First-principles data

[r2SCAN with HSE06 band edges] zinc-blende GeSi (space group F-43m), Cu on Ge's site (remark: a further charge may be stable; this method missed its lab check): highest thermodynamically stable charge state = 0.00 e, lower end of the stable charge-state range = -2 e
[r2SCAN with HSE06 band edges] diamond-cubic Ge (space group Fd-3m), interstitial H (remark: this method missed its lab check): highest thermodynamically stable charge state = 1 e, lower end of the stable charge-state range = -1 e
[r2SCAN with HSE06 band edges] LiNbO3-type LiTaO3, Sn substituting for Li (remark: a further charge may be stable): highest thermodynamically stable charge state = 3 e, lower end of the stable charge-state range = 1 e
[HSE06] t-ZrO2, Pd substituting for Zr (remark: a further charge may be stable): highest thermodynamically stable charge state = 6 e, lower end of the stable charge-state range = -4 e
[r2SCAN+rVV10 with HSE06 band edges] 2H-WS2, Cu at an interstitial site (remark: a lower state may be missing): highest thermodynamically stable charge state = 1 e, lower end of the stable charge-state range = 0.00 e
[HSE06] molybdenite (MoS2) (space group P6_3/mmc), Ta at an interstitial site (remark: a lower state may be missing; a charge may not be stable; a further charge may be stable; this method missed its lab check): highest thermodynamically stable charge state = 3 e
[r2SCAN with HSE06 band edges] Cu2 O1 (space group Pn-3m), As substituting for Cu (remark: a further charge may be stable): highest thermodynamically stable charge state = 1 e
[HSE06] tetragonal BaTiO3 (space group P4mm), interstitial Mo (remark: the perfect host is probably unstable at 0 K; a lower state may be missing; a further charge may be stable; this method missed its lab check): highest thermodynamically stable charge state = 6 e, lower end of the stable charge-state range = 0.00 e
[r2SCAN+rVV10 with HSE06 band edges] As2 Se3 (space group C2/m), Ni at an interstitial site (remark: a lower state may be missing; a further charge may be stable; a charge may not be stable; this method missed its lab check): highest thermodynamically stable charge state = 2 e
[HSE06] ordered In0.75Al0.25As (space group P-43m), W substituting for In, ordered alloy (remark: a further charge may be stable): highest thermodynamically stable charge state = 1 e, lower end of the stable charge-state range = 0.00 e
[HSE06] Mg1 O1, Al at an interstitial site (remark: a further charge may be stable; a lower state may be missing; this method missed its lab check): highest thermodynamically stable charge state = 3 e, lower end of the stable charge-state range = 0.00 e
[DD-RSH-CAM] BiSbTe3 (space group P2/m), Hf on Bi's site, an ordered alloy (remark: a further charge may be stable; this method missed its lab check): highest thermodynamically stable charge state = 1 e, lower end of the stable charge-state range = 0.00 e
[HSE06] Al3 N4 Y1 (space group Cm), Fe substituting for Y, ordered alloy (remark: this method missed its lab check): highest thermodynamically stable charge state = 1 e, lower end of the stable charge-state range = -1 e
[DD-RSH-CAM] ordered inverse spinel Zn2SnO4 (space group P4_122), H substituting for O, occupying Wyckoff position 8d, a site with 3 Zn and 1 Sn contacts averaging 2.04 Å (remark: a further charge may be stable; this method missed its lab check): highest thermodynamically stable charge state = 1 e, lower end of the stable charge-state range = 0.00 e
[DD-RSH-CAM] Dy2O3 (space group Ia-3), W on Dy's site, on the 8a site with 6 O neighbours at a mean 2.28 Å: highest thermodynamically stable charge state = 3 e, lower end of the stable charge-state range = -1 e
[HSE06] rutile TiO2, In substituting for Ti (remark: a lower state may be missing; a charge may not be stable; a further charge may be stable; not checked against measurements): highest thermodynamically stable charge state = 1 e